First-principles data

1. tetragonal Be₂N₂Sr in I4/mcm, #140: r²SCAN phonon free energy F_ph(50 K) 95 meV/atom, phonon free energy F_ph(100 K) 93 meV/atom, phonon free energy F_ph(200 K) 87 meV/atom, phonon free energy F_ph(298 K) 74 meV/atom, phonon free energy F_ph(600 K) 6 meV/atom, phonon free energy F_ph(1000 K) -136 meV/atom
2. monoclinic Rb₂S₅Si₂ in C2/c, #15: r2SCAN+rVV10 phonon free energy F_ph(50 K) 43 meV/atom, phonon free energy F_ph(100 K) 39 meV/atom, phonon free energy F_ph(200 K) 20 meV/atom, phonon free energy F_ph(298 K) -9 meV/atom, phonon free energy F_ph(600 K) -136 meV/atom, phonon free energy F_ph(1000 K) -363 meV/atom
3. monoclinic C₃N₆Sm₂ in C2/m, #12: r²SCAN phonon free energy F_ph(50 K) 107 meV/atom, phonon free energy F_ph(100 K) 105 meV/atom, phonon free energy F_ph(200 K) 97 meV/atom, phonon free energy F_ph(298 K) 81 meV/atom, phonon free energy F_ph(600 K) 3 meV/atom, phonon free energy F_ph(1000 K) -150 meV/atom
4. triclinic Cu₃F₆Ni in P-1, #2: r2SCAN+U phonon free energy F_ph(50 K) 44 meV/atom, phonon free energy F_ph(100 K) 40 meV/atom, phonon free energy F_ph(200 K) 24 meV/atom, phonon free energy F_ph(298 K) -2 meV/atom, phonon free energy F_ph(600 K) -121 meV/atom, phonon free energy F_ph(1000 K) -337 meV/atom
5. hexagonal LaMg₂P₃Zn in P6₃/mmc, #194: r²SCAN phonon free energy F_ph(50 K) 39 meV/atom, phonon free energy F_ph(100 K) 36 meV/atom, phonon free energy F_ph(200 K) 20 meV/atom, phonon free energy F_ph(298 K) -5 meV/atom, phonon free energy F_ph(600 K) -125 meV/atom, phonon free energy F_ph(1000 K) -342 meV/atom
6. monoclinic K₂O₁₉Si₈Zn₂ in C2, #5: r²SCAN phonon free energy F_ph(50 K) 91 meV/atom, phonon free energy F_ph(100 K) 90 meV/atom, phonon free energy F_ph(200 K) 81 meV/atom, phonon free energy F_ph(298 K) 66 meV/atom, phonon free energy F_ph(600 K) -10 meV/atom, phonon free energy F_ph(1000 K) -163 meV/atom
7. tetragonal BaO₅PdTb₂ in P4/mbm, #127: r²SCAN phonon free energy F_ph(50 K) 52 meV/atom, phonon free energy F_ph(100 K) 49 meV/atom, phonon free energy F_ph(200 K) 36 meV/atom, phonon free energy F_ph(298 K) 14 meV/atom, phonon free energy F_ph(600 K) -93 meV/atom, phonon free energy F_ph(1000 K) -292 meV/atom
8. C2H8Cl2MnN4O2 in Iba2: r2SCAN+rVV10 phonon free energy F_ph(50 K) 192 meV/atom, phonon free energy F_ph(100 K) 190 meV/atom, phonon free energy F_ph(200 K) 182 meV/atom, phonon free energy F_ph(298 K) 169 meV/atom, phonon free energy F_ph(600 K) 104 meV/atom, phonon free energy F_ph(1000 K) -22 meV/atom
9. triclinic C₁₀H₁₂CdN₄O₄ in P-1, #2: r2SCAN+rVV10 phonon free energy F_ph(50 K) 200 meV/atom, phonon free energy F_ph(100 K) 198 meV/atom, phonon free energy F_ph(200 K) 192 meV/atom, phonon free energy F_ph(298 K) 182 meV/atom, phonon free energy F_ph(600 K) 131 meV/atom, phonon free energy F_ph(1000 K) 25 meV/atom
10. monoclinic MnPSe₄ in C2/m, #12: r2SCAN+rVV10 phonon free energy F_ph(50 K) 33 meV/atom, phonon free energy F_ph(100 K) 29 meV/atom, phonon free energy F_ph(200 K) 12 meV/atom, phonon free energy F_ph(298 K) -17 meV/atom, phonon free energy F_ph(600 K) -146 meV/atom, phonon free energy F_ph(1000 K) -378 meV/atom
11. cubic H₆OsSr₂ in Fm-3m, #225: r²SCAN phonon free energy F_ph(50 K) 141 meV/atom, phonon free energy F_ph(100 K) 139 meV/atom, phonon free energy F_ph(200 K) 131 meV/atom, phonon free energy F_ph(298 K) 118 meV/atom, phonon free energy F_ph(600 K) 52 meV/atom, phonon free energy F_ph(1000 K) -78 meV/atom
12. rhombohedral B₆CdHfO₁₈Sr₆ in R-3, #148: r²SCAN phonon free energy F_ph(50 K) 86 meV/atom, phonon free energy F_ph(100 K) 84 meV/atom, phonon free energy F_ph(200 K) 74 meV/atom, phonon free energy F_ph(298 K) 56 meV/atom, phonon free energy F_ph(600 K) -29 meV/atom, phonon free energy F_ph(1000 K) -194 meV/atom
13. tetragonal AgCuGaInTe₄ in I-4, #82: r2SCAN+rVV10 phonon free energy F_ph(50 K) 20 meV/atom, phonon free energy F_ph(100 K) 13 meV/atom, phonon free energy F_ph(200 K) -15 meV/atom, phonon free energy F_ph(298 K) -55 meV/atom, phonon free energy F_ph(600 K) -222 meV/atom, phonon free energy F_ph(1000 K) -502 meV/atom
14. orthorhombic GePdS in Pca2₁, #29: r²SCAN phonon free energy F_ph(50 K) 39 meV/atom, phonon free energy F_ph(100 K) 37 meV/atom, phonon free energy F_ph(200 K) 23 meV/atom, phonon free energy F_ph(298 K) -1 meV/atom, phonon free energy F_ph(600 K) -115 meV/atom, phonon free energy F_ph(1000 K) -327 meV/atom
15. orthorhombic europium(II) metaborate in Pbcn, #60: r²SCAN phonon free energy F_ph(50 K) 104 meV/atom, phonon free energy F_ph(100 K) 103 meV/atom, phonon free energy F_ph(200 K) 93 meV/atom, phonon free energy F_ph(298 K) 77 meV/atom, phonon free energy F_ph(600 K) 0.0 meV/atom, phonon free energy F_ph(1000 K) -151 meV/atom
16. CsK2Sc(PO4)2 in P-3m1: r²SCAN phonon free energy F_ph(50 K) 75 meV/atom, phonon free energy F_ph(100 K) 73 meV/atom, phonon free energy F_ph(200 K) 61 meV/atom, phonon free energy F_ph(298 K) 41 meV/atom, phonon free energy F_ph(600 K) -53 meV/atom, phonon free energy F_ph(1000 K) -232 meV/atom